First-principles data

r²SCAN+rVV10 predicts that the reaction [C2H3O2]* + Ru(PhEt)(Et-chd) → [C2H3O2]Ru(PhEt)* + Et-chd (Ru(PhEt)(Et-chd) = (1-ethyl-1,4-cyclohexadiene)(ethylbenzene)ruthenium) at a full inhibitor layer of acetic acid (bound by AcOH → C2H3O2* + ½ H2; 5.6 per nm²) on bare TiN(100) surface (1.78 nm² supercell) (remark: not checked against measurements; from a constrained structure, not a true saddle; its electronic state is in doubt) has an ETS − EIS, with the adsorbed state as initial state (IS) of 5.23 eV.
RPBE//rev-vdW-DF2 predicts that the reaction Ru(PhEt)(chd)* → Ru(cyclo[C(CHCH3)CHCHCHCHCH])(chd)* + H* on Ru(0001) precovered with 5.0 O per nm² (1.59 nm² cell, PhEt: ethylbenzene, chd: 1,3-cyclohexadiene) (remark: any barrier to entering the layer is left out) has an ETS − E(gas-phase reactant) of 1.21 eV.
r²SCAN+rVV10 with PBEsol's Born charges and ε∞ predicts that In/F co-substituted rutile TiO2 (1 Ti-site In and 1 O-site F per 8 f.u.) (lowest-energy configuration found, relaxed at zero stress, space group Cm, ideal rutile axes a ≤ b, single domain, clamped, 0 K) (remark: this method missed its lab check; undoped rutile TiO2 comes out much too soft) has a lowest eigenvalue of ε(0) of 65.5, a second-largest principal static dielectric constant of 142 and a largest principal component of the total (electronic + ionic) static dielectric tensor of 149.
scalar-relativistic r²SCAN gives an isolated system of one neutral palladium atom and one neutral xenon atom (lowest state found, referenced to the free atoms) (remark: not checked against measurements) an interaction energy ΔE_int at 2.4 Å of -0.532 eV.
r²SCAN ΔSCF on r²SCAN+rVV10 geometries predicts that a Hf atom (in H7HfIN3Si; bonded to 3 N, and to 4 N of the surface) of the adsorbed product of the step Hf-N-H* + SiH2I2 → Hf-N-SiH2I* + HI (earlier: HfCl4 binds at N-H and loses Cl as HCl, then NH3 replaces the grafted group's Cl with NH2, releasing HCl (three times)) on NH2- and NH-covered beta-phase Si3N4(0001) (6.0 and 6.0 per nm², respectively) (adsorbed at an areal density of 0.67/nm²) (remark: not checked against measurements; the product may have lower forms; less sure for a transition metal in a compound) has a Hf 4f7/2 chemical shift referenced to the hafnium atom bonded to 4 Cl in the free HfCl4 molecule of -4.91 eV, an initial-state contribution to the hafnium 4f7/2 chemical shift from hafnium with 4 bonded chlorine neighbours in HfCl4 vapour of -3.68 eV and a Hf 4f7/2 final-state shift (screening part only) vs. Hf bonded to 4 Cl in HfCl4(g) of -1.23 eV.
transition-state theory with Eckart tunneling on ωB97M-V//ωB97X-D3(BJ) gives gas-phase silyl group transfer between SnCl4 and Si2H6 producing Sn(SiH3)Cl3 and SiH3Cl (remark: not checked against measurements) a base-10 logarithm of the limiting high-pressure rate constant k∞ in cm³ molecule⁻¹ s⁻¹ at 100 °C of -38.1, a base-10 logarithm of the limiting high-pressure rate constant k∞ in cm³ molecule⁻¹ s⁻¹ at 200 °C of -33.0, a base-10 logarithm of the limiting high-pressure rate constant k∞ in cm³ molecule⁻¹ s⁻¹ at 300 °C of -29.7 and a base-10 logarithm of the limiting high-pressure rate constant k∞ in cm³ molecule⁻¹ s⁻¹ at 400 °C of -27.3.
r²SCAN ΔSCF predicts that a metal with a share of the trapped electrons at an O vacancy holding one H (charge -1; with two electrons trapped on metals) in amorphous In-Ga-Zn oxide (In:Ga:Zn = 2:3:1) (remark: not checked against measurements; a learned potential made the glass; most sites may ionize in a larger cell; most sites are probably less stable than at charge +1) has a 1-standard-deviation spread of the Ga 2p XPS chemical shift over the 5 sites at which that atom is gallium of 0.22 eV.
CCSD(T)//ωB97X-D3(BJ) gives the gas-phase dissociative electron attachment e⁻ + IrOI2 → IrOI + I⁻ (remark: not checked against measurements; some of this molecule's thresholds have a large triples correction; a ground state's spin is unsure) a thermochemical threshold Eth(0 K) of -0.77 eV.
HSE06 (partly with r²SCAN force constants) + T-matrix and Boltzmann transport predicts that Na in an interstitial position in 4H-silicon carbide (4H polytype, +1 charge state, free-carrier scattering neglected, directionally averaged) (remark: the same calculation in r2SCAN missed its lab check on dopants that give free carriers; the defect's scattering is probably a little low; from a small supercell, whose images affect the defect strongly) has a defect concentration for a 10% reduction in lattice thermal conductivity at 300 K of 1.5e+19 cm⁻³ and a defect concentration for a 50% reduction in lattice thermal conductivity at 300 K of 2.9e+20 cm⁻³.
HSE06 on r²SCAN geometries gives an O atom (bonded to 2 In and 1 Ga; to 3 In and 1 Ga without the defect; 3.61 Å from the defect) at interstitial H (charge +1; as a hydroxyl; nearest metals In at 2.6 Å, Zn at 2.6 Å, In at 2.7 Å, In at 2.8 Å and Ga at 3.2 Å) in amorphous phase of In-Ga-Zn-O with 4:1:1 cation stoichiometry (remark: such values missed their lab check; a learned potential made the glass) a NQCC C_Q for ¹⁷O of -3.44 MHz.
B3LYP-D4/C-PCM predicts that rupture of the silicon–oxygen bond of the low-k organosilicate model compound Si(CH3)3-OSiH3 by the H2F3⁻ anion in an aqueous medium (1 M etchant, +3 explicit H2O, direct reaction, no adduct formed) (remark: this method missed its lab check) has a Gibbs energy change at 25 °C on going from the structure at the foot of the ωB97M-V barrier to the one at its top of 100.0 kJ mol⁻¹.
DFT (PBEsol) gives Lu-doped wurtzite Al0.75Sc0.25N with Lu on 4.17% of cation sites (fully relaxed, one Al34Sc12Lu2N48 SQS, uniform switching through the layered hexagonal (P6_3/mmc) structure) (remark: not checked against measurements) a polarization reversal barrier of 86.3 meV per formula unit, an energy offset of the reversed-polarization state from the starting state, without dopant migration of 5.8 meV per formula unit and a c-axis spontaneous polarization, half the polarization change on switching of 112.6 μC/cm².
LAK on r²SCAN geometries predicts that an In atom (bonded to 5 O at 2.10 to 2.30 Å) in InGaZnO4 in a low-density amorphous state at 5.53 g/cm³ (quenched structure 7, no defects) (remark: such values missed their lab check, which had only other elements; a learned potential made the glass) has a ¹¹⁵In C_Q of 130 MHz.
ωB97X-D3(BJ) gives the gas-phase proton-transfer reaction SiCl(CH3)3 + N2H4 → SiCl(CH3)2(NHNH2) + CH4 an activation entropy at 298 K and 1 bar relative to the separated reactants on the singlet surface of -169.1 J/(mol K) and a ΔE_ZPE (singlet TS minus separated reactants) of -4.7 kJ mol⁻¹.
r²SCAN ΔSCF on r²SCAN+rVV10 geometries gives a C atom (bonded to 3 H and C) of intact adsorbed EtOH on bare Cu(100) (coverage 0.99 per nm²) (remark: the hole is probably overscreened in this small cell) an EB(C 1s) (EF = 0, calibrated to one experimental line) of 285.04 eV.
RPBE//rev-vdW-DF2 gives HCN(ads) on C-precovered Ir(111) with an C areal density of 3.9 × 10^14 cm⁻² (surface cell area 1.03 nm²) (remark: the same calculation in rev-vdW-DF2 missed its lab check on clean surfaces; the search may have missed a lower arrangement of the layer) an adsorption energy E_ads (negative = bound) of -0.44 eV and a coverage-induced change in adsorption energy from the clean surface (positive if weaker) of 0.23 eV.
LC-ωPBE-D3(BJ)/SMD//B3LYP-D4 with no outer waters predicts that the aqueous conversion of [BiCl(H2O)7]²⁺ (dodecahedral, singlet) to [BiCl(H2O)5]²⁺ (pentagonal pyramidal, singlet) (balanced by liquid water) (remark: not checked against measurements) has a standard Gibbs free energy change at 25 °C of 3.5 kJ mol⁻¹.
scalar-relativistic CCSD(T) predicts that an isolated system of one neutral beryllium atom and one neutral antimony atom (lowest-energy state found, classical scattering from the repulsive branch, as a function of c.m. collision energy) (remark: not checked against measurements) has an elastic momentum-transfer cross section Qm at 100 eV of 2.53 Å², an elastic momentum-transfer cross section Qm at 300 eV of 1.37 Å², an elastic momentum-transfer cross section Qm at 1000 eV of 0.604 Å² and an elastic momentum-transfer cross section Qm at 3000 eV of 0.248 Å².
r²SCAN+rVV10 gives an O atom (bonded to H and C) of intact adsorbed acetic acid on bare Ge(100), with buckled dimers (p(2×2)) (coverage 0.78 per nm²) an interatomic distance between bonded O and H atoms of 1.01 Å, an interatomic distance between bonded O and C atoms of 1.30 Å and a height z (z = 0 at the top heavy atom of the adsorbate-free surface) of 2.6 Å.
HSE06 (relaxed in HSE06) + transition-state theory with r²SCAN prefactors gives O vacancy in amorphous In–Ga–Zn–O with a cation ratio In:Ga:Zn of 3:1:2 (number of atoms: 168, sample index: 1) (remark: a learned potential made the glass; not checked against measurements; corrected for the glass's own relaxation) an effective activation energy of defect diffusion, charge state +2, 100 to 400 °C of 1.33 eV and a base-10 logarithm of the diffusivity prefactor D0 in cm²/s in the +2 charge state, 100–400 °C of -1.2.
scalar-relativistic MP2 predicts that an isolated system of one neutral xenon atom and one neutral lanthanum atom (lowest state found, referenced to the free atoms) (remark: not checked against measurements) has an interaction energy ΔE_int at 1.8 Å of 25.14 eV, an interaction energy ΔE_int at 2 Å of 12.94 eV, an interaction energy ΔE_int at 2.2 Å of 6.751 eV, an interaction energy ΔE_int at 2.4 Å of 3.519 eV, an interaction energy ΔE_int at 2.6 Å of 1.746 eV and an interaction energy ΔE_int at 2.8 Å of 0.857 eV.
BEEF-vdW on rescaled rev-vdW-DF2 geometries gives Si in place of one Ti atom 1.8 Å below the Si-terminated C54-TiSi2(111) surface (indexed with a < b < c, Si off-site after relaxation) (remark: the same calculation in rev-vdW-DF2 missed its lab check on pure metals; the clean surface is partly reconstructed) a substitutional formation energy E_form (Si supplied by solid silicon, Ti removed to solid titanium) of 3.64 eV and a ΔE_seg (this site minus the equivalent site at 4.7 Å depth) of -0.45 eV.
RPBE predicts that S in an interstitial position in NiAl (nickel monoaluminide) (Pm-3m) (remark: not checked against measurements; may not be converged with the cell's size) has a formation energy above that of the most favorable S site, at the Ni-rich extreme where the formation energy of a native defect falls to zero of 2.29 eV, a formation energy above that of the most favorable S site, at the Al-rich extreme where the formation energy of a native defect falls to zero of 2.29 eV and a defect formation energy relative to the lowest-energy S site, with chemical potentials halfway between their extremes of 1.84 eV.
transition-state theory on optB88-vdW//r²SCAN+rVV10 predicts that isopropoxodimethylaluminium adsorbed on a full inhibitor layer of acetic acid (bound by AcOH → C2H3O2* + ½ H2; 7.4 per nm²), less one molecule per cell, on bare W(110) (1.48 nm² cell, gas at 10 Pa) (remark: not checked against measurements; a better pose may have been missed; the adsorbed precursor has a lower state, perhaps behind a barrier; with estimated vibrations) has a log10 of the equilibrium fractional coverage by the intact molecule at 250 °C, ignoring reactions of -8.9.
r²SCAN+rVV10 predicts that a surface Rh atom (bonded to 9 Rh, and to O and C of the adsorbate; level with the adsorbate-free surface's top heavy atom; one of 2 alike) beside intact adsorbed dicobalt hexacarbonyl tert-butylacetylene on bare Rh(111) (coverage 1.01 per nm²) (remark: at best metastable, as a reacted form is lower) has a lower end of the Rh–Rh bond-length range of 2.59 Å, a largest bonded Rh–Rh distance of 2.75 Å, a length of the Rh-O bond to the adsorbed species of 2.19 Å and a length of the Rh-C bond to the adsorbed species of 2.31 Å.
hybrid DFT (HSE06) predicts that Mo in an interstitial position in ferroelectric orthorhombic hafnia (each chemical potential set to the energy per atom of the pure element) (remark: a lower state may be missing; an unsure finite-size correction; a hybrid suits this metal reservoir poorly; not checked against measurements) has an E_f(q = +6, EF = E_VBM) of -7.92 eV.
LAK + Boltzmann transport with a constant relaxation time predicts that ScAuAl (P-62c) (at the r2SCAN equilibrium geometry) (remark: the same calculation in r2SCAN missed its lab check on Hall coefficients for a constant mean free path; so anisotropic that a polycrystal's value can lie far from the mean) has an ordinary Hall coefficient R0 at 295 K in a weak field parallel to a (negative for electron-like carriers) of 2.98 ×10⁻¹⁰ m³/C, a low-field ordinary Hall coeff. (295 K, B ∥ c, n-type negative) of 40.1 ×10⁻¹⁰ m³/C and a direction-averaged initial slope dρ_H/dB of the ordinary Hall resistivity at 295 K (negative if electron-like) of 15.4 ×10⁻¹⁰ m³/C.
ωB97M-V//r²SCAN+rVV10 gives the ligand transfer F* + BCl3 → Cl* + BFCl2, which hands Cl to a top Al atom (originally bonded to 4 F and 2 O) on AlOF in the amorphous phase (1.39 nm² surface cell) (remark: not checked against measurements; one site of one small amorphous model; the starting site has a lower form) a pre-reaction adsorption energy, negative for a bound state of -0.65 eV, an energy of the separated products relative to the separated reactants of -0.33 eV, a ΔE from separated reactants to adsorbed products, prior to desorption of -0.99 eV and a ΔE_des of the gaseous product of 0.65 eV.
PW6B95-D3(BJ)//ωB97X-D3(BJ) predicts that an intermediate in the gas-phase ligand metathesis BCl3 + AlH(CH3)2 → BHCl2 + Al(CH3)2Cl (in the singlet state, with the new bonds and those yet to be cleaved) (remark: not checked against measurements) has a H(298 K) − ΣH(free reactants, 298 K) of -117.7 kJ mol⁻¹.
ωB97M-V//ωB97X-D3(BJ) predicts that gaseous Ru(CO)4(thf) (name: tetracarbonyl(tetrahydrofuran)ruthenium) has a weight of Ru-centered 4d orbitals in the vertical-ionization hole orbital of 50 %, a weight of C-centered 2p orbitals in the vertical-ionization hole orbital of 21 %, a weight of O-centered 2p orbitals in the vertical-ionization hole orbital of 14 %, a weight of C-centered 2s orbitals in the vertical-ionization hole orbital of 10 %, a weight of the vertical-ionisation hole orbital outside the span of the occupied free-atom shells of 5 % and a root-mean-square orbital radius r_rms of the electron removed by vertical ionization of 1.8 Å.
DD-RSH-CAM predicts that a P-on-N substitution in ordered Ga0.125Al0.875N (Cm) (ordered alloy, Wyckoff position 2a, neighbors: 3 Al + 1 Ga, mean distance 1.91 Å) has a ZPL (e⁻ capture at q = +1) of 4.60 eV, a relaxation energy for electron capture in charge state +1 of 0.69 eV, a mean phonon energy Eph for capture of an electron by the +1 charge state of 69 meV, a lower-bound Huang-Rhys factor for capture of an electron by the defect with charge +1 of 9.9, a classical electron capture barrier ΔEb (initial charge +1) of 5.56 eV and a luminescence band maximum for radiative capture of an electron by the defect with charge +1 of 3.91 eV.
DFT (r2SCAN) gives a Ga atom (neighbours O at 1.79, 1.85, 1.85 and 2.13 Å; nearest metal Ga at 2.82 Å; 2.05 Å from the defect) at an O vacancy (charge +1; the missing O was bonded to 2 Ga and 2 Zn; nearest metals Ga at 2.0 Å, Ga at 2.1 Å, Zn at 2.5 Å, Zn at 2.7 Å and Ga at 3.1 Å) in amorphous gallium zinc oxide with an atomic Ga:Zn ratio of 5:1 (remark: a learned potential made the glass; this form is never the stable one in HSE06) a l = 0 component of the spin population in the atom's PAW augmentation sphere of 0.006 electrons, a np↑ − np↓ within the atomic PAW sphere of 0.003 electrons and a d spin density integrated over the atom's PAW sphere of 0.000 electrons.